DFT results

According to harmonic transition-state theory on optB88-vdW//rev-vdW-DF2, AlH(CH3)2Cl* dissociating to Al(CH3)2Cl* + H* on Al/Cu-terminated θ-CuAl2(101) (remark: the same calculation in rev-vdW-DF2 missed its lab check on barriers; no saddle was found on the path) has a log10 of the reverse rate coefficient in s⁻¹ per surface site at 300 °C, for unit coverages of the reacting species of 9.0.
According to harmonic transition-state theory on optB88-vdW//rev-vdW-DF2, the dissociation of adsorbed SiH4 into adsorbed SiH3 and H on O-precovered Ru(10-15) (8.9 O atoms per nm²) (cell cross-section 1.35 nm^2) (remark: the same calculation in rev-vdW-DF2 missed its lab check on clean surfaces' barriers; the layer rearranges into a higher form than its reference, and a lower one may exist; the search may have missed a lower arrangement of the layer; the saddle is mainly another motion than the bond's breaking) has a log10 of the reverse rate coefficient in s⁻¹ per surface site at 300 °C, for unit coverages of the reacting species of 5.9 and a base-10 logarithm of the reaction probability per incident gas molecule at 300 °C, if not blocked by the layer of 0.0.